We ran r²SCAN on neutral antisite Bi on the S sublattice in β-KBiS₂ (28-atom cell, from the pure elements) and found that its formation energy E_f is 3.10 eV.
We ran SevenNet-0 (machine-learned potential) on a neutral Hf vacancy in HfZr3O8 (P-4m2) (48-atom cell, from the pure elements) and found that its formation energy E_f is 15.95 eV.
When the neutral N interstitial in LaAuAl₃ (I4mm) (25-atom cell, from the pure elements) is calculated with SCAN (remark: doubtful: it includes the strain energy of another functional's geometry), the formation energy E_f is -1.01 eV.
When a neutral Y interstitial in Y₂Sc₃N₅ (R3̄m) (30-atom cell, from the pure elements) is calculated with PBEsol, the formation energy E_f is 7.57 eV.
When the neutral S vacancy (next to 2 Pt and 1 Sn) in SnPtS₄ (P2/m) (under -2.25% of biaxial strain in the (001) plane ({10-10} on the underlying hexagonal axes), 24-atom cell, from the pure elements) is calculated with r2SCAN+rVV10 (remark: doubtful: it includes the strain energy of another functional's geometry), the formation energy E_f is 2.07 eV.
When the neutral Al vacancy in B2 FeAl (32-atom cell, Fe-rich) is calculated with PBE, the formation energy E_f is 1.71 eV.
When the neutral F vacancy (site 3 of 4) in LuSc₂F₉ (Cmmm) (24-atom cell, from the pure elements) is calculated with PBEsol, the formation energy E_f is 6.52 eV.
We ran PET-MAD-S 1.6+D3(BJ) (machine-learned potential) on neutral antisite In on the As sublattice (site 1 of 3) in In₂Al₃P₂As₃ (R3m) (30-atom cell, from the pure elements) and found that its formation energy E_f is 2.85 eV.
When neutral antisite Mg on the Zn sublattice in Mg₂ZnO₃ (P3̄m1) (48-atom cell, from the pure elements) is calculated with PBEsol, the formation energy E_f is -2.85 eV.
We ran LAK on a neutral O vacancy (site 3 of 4) in SnSiO4 (P21) (24-atom cell, from the pure elements) (remark: doubtful: it includes the strain energy of another functional's geometry) and found that its formation energy E_f is 3.90 eV.
When a neutral Ga vacancy in Mn2GaAl2Ge (P4mm) (24-atom cell, from the pure elements) is calculated with MACE-MPA-0 (machine-learned potential), the formation energy E_f is 1.99 eV.
We ran PET-MAD-S 1.6+D3(BJ) (machine-learned potential) on the neutral F interstitial in W₂SSe₃ (P6̄m2) (36-atom cell, from the pure elements) and found that its formation energy E_f is 0.37 eV.
We ran r2SCAN+SOC on a neutral Nb vacancy (5-fold site) in Nb4CN2 (I-4m2) (35-atom cell, from the pure elements) (remark: doubtful: it includes the strain energy of another functional's geometry) and found that its formation energy E_f is 2.79 eV.
We ran MACE-MPA-0 (machine-learned potential) on a neutral N vacancy (next to 1 Nb and 5 Ti) in Ti3NbN4 (P4/mmm) (32-atom cell, from the pure elements) and found that its formation energy E_f is 2.05 eV.
We ran PBE on a neutral O interstitial in MgZn2O3 (P3m1) (36-atom cell, from the pure elements) (remark: doubtful: it includes the strain energy of another functional's geometry) and found that its formation energy E_f is 1.83 eV.
We ran LDA on the neutral Zr vacancy (site 2 of 2) in HfZr₂TiSi₈ (Cm) (36-atom cell, from the pure elements) (remark: doubtful: it includes the strain energy of another functional's geometry) and found that its formation energy E_f is 3.82 eV.
We ran vdW-DF-C09 on the neutral Zr vacancy (site 1 of 2) in Zr₄TiC₅ (C2/m) (30-atom cell, from the pure elements) (remark: doubtful: it includes the strain energy of another functional's geometry) and found that its formation energy E_f is 9.60 eV.
We ran LDA on the neutral Al vacancy in Ti₂Ni₂AlSb (R3m) (24-atom cell, from the pure elements) (remark: doubtful: it includes the strain energy of another functional's geometry) and found that its formation energy E_f is 4.49 eV.
When the neutral Ca vacancy in a sheet of Ca₂CuO₂Br₂ (28-atom cell, from the pure elements) is calculated with r²SCAN, the formation energy E_f is 6.64 eV.
When the neutral O vacancy (site 2 of 2) in SiO₂ (P2₁3) (24-atom cell, Si-rich) is calculated with PBE+D3(BJ) (remark: doubtful: it includes the strain energy of another functional's geometry), the formation energy E_f is 0.90 eV.
We ran PET-OMat-S (machine-learned potential) on the neutral Al vacancy (next to 10 Al and 2 Co) in CoAl₅ (P2/m) (36-atom cell, Al-rich) and found that its formation energy E_f is 0.40 eV.
When the neutral Cu interstitial in SiGe₅N₈ (Pm) (28-atom cell, from the pure elements) is calculated with PBEsol, the formation energy E_f is 3.29 eV.
When a neutral Pd vacancy in PdAu (R-3m) (32-atom cell, Au-rich) is calculated with r²SCAN, the formation energy E_f is 1.05 eV.
We ran PBE on the neutral O vacancy (next to 2 Pt and 1 Rh) in RhPtO₄ (Cmmm) (24-atom cell, from the pure elements) (remark: doubtful: it includes the strain energy of another functional's geometry) and found that its formation energy E_f is 2.23 eV.
When a neutral Sn vacancy (site 1 of 2) in Ag3Cu3Sn2 (Pmm2) (under -0.75% of biaxial strain in the (100) plane (on the ordered crystal's own axes), 32-atom cell, from the pure elements) is calculated with PBE (remark: doubtful: it includes the strain energy of another functional's geometry), the formation energy E_f is 0.65 eV.
When the neutral Zr vacancy in ZrNbO₄ (P4̄m2) (24-atom cell, from the pure elements) is calculated with r²SCAN, the formation energy E_f is 4.85 eV.
We ran MACE-MPA-0 (machine-learned potential) on a neutral In vacancy in PtInAl (I-4m2) (under +3.6% of biaxial strain in the (001) plane, 24-atom cell, from the pure elements) and found that its formation energy E_f is 2.04 eV.
We ran optB88-vdW on a neutral Ti-on-W antisite (next to 4 Nb, 6 Si and 2 W) in TiW2NbSi4 (Pmm2) (32-atom cell, from the pure elements) (remark: doubtful: it includes the strain energy of another functional's geometry) and found that its formation energy E_f is -1.34 eV.
When a neutral Pd vacancy in PtPdGeSi (Pmc21) (32-atom cell, from the pure elements) is calculated with PET-OMAD-S (machine-learned potential), the formation energy E_f is 2.01 eV.
When the neutral N vacancy in GaN (36-atom cell, Ga-rich) is calculated with PBEsol, the formation energy E_f is 2.74 eV.
When the neutral C vacancy (4-fold site) in Ga₄C (R3̄m) (30-atom cell, Ga-rich) is calculated with PBE, the formation energy E_f is 1.85 eV.
When the neutral C vacancy in antiperovskite Y₃TlC (Pm3̄m) (40-atom cell, from the pure elements) is calculated with TPSS (remark: doubtful: it includes the strain energy of another functional's geometry), the formation energy E_f is 1.73 eV.